Computed values

langasite-type La3Ga5SnO14 | PBEsol | density: 6.06 g cm⁻³
Mg2Pd5Pt4 [P-1] | r²SCAN | density: 13.52 g cm⁻³ | E_compound − E_competing phases: 33 meV per atom | atomization energy per atom: 4.63 eV atom⁻¹ | electronic DOS g(EF): 0.98 per eV per atom
Y3AsTe2 [No. 12] | r²SCAN+rVV10 | density: 6.01 g cm⁻³ | E_compound − E_competing phases: 12 meV per atom | atomization energy per atom: 5.22 eV atom⁻¹ | electronic DOS g(EF): 0.40 per eV per atom
In24Al12ON36 [No. 1], nonmagnetic calculation | r²SCAN | density: 6.05 g cm⁻³ | atomization energy per atom: 4.36 eV atom⁻¹
Nd5Ge3C [No. 12] | r²SCAN | density: 6.77 g cm⁻³ | electronic DOS g(EF): 0.623 per eV per atom
Zr10Hg3Sb3 [No. 189] | r²SCAN | density: 8.72 g cm⁻³ | E_compound − E_competing phases: -2 meV per atom | atomization energy per atom: 4.65 eV atom⁻¹ | electronic DOS g(EF): 0.48 per eV per atom
NiAs-type titanium monosulfide | PBEsol | density: 4.65 g cm⁻³ | E_compound − E_competing phases: 50 meV per atom | electronic DOS g(EF): 0.64 per eV per atom; vs experimental value: density 4.46 g/cm³
Cs3BAs2 [No. 15] | r²SCAN | density: 4.26 g cm⁻³ | atomization energy per atom: 2.55 eV atom⁻¹; vs experimental value: Cs3BAs2 (phase not stated): density 3.929 g/cm³ (monoclinic, calculated from X-ray cell)
chalcopyrite silver aluminum sulfide [No. 122] | r²SCAN+rVV10 | density: 3.94 g cm⁻³ | E_compound − E_competing phases: -61 meV per atom | atomization energy per atom: 4.17 eV atom⁻¹; vs experimental value: density 3.94 g/cm³ (chalcopyrite)
ordered AgGaTe0.5Se1.5 [No. 5] | r²SCAN | density: 5.69 g cm⁻³ | E_compound − E_competing phases: 9 meV per atom | atomization energy per atom: 3.14 eV atom⁻¹
SrAgP [No. 194] | r²SCAN | density: 5.37 g cm⁻³ | E_compound − E_competing phases: -56 meV per atom | atomization energy per atom: 3.57 eV atom⁻¹
HfGe [No. 62] | r²SCAN | density: 11.51 g cm⁻³ | E_compound − E_competing phases: 2 meV per atom | atomization energy per atom: 5.85 eV atom⁻¹ | electronic DOS g(EF): 0.17 per eV per atom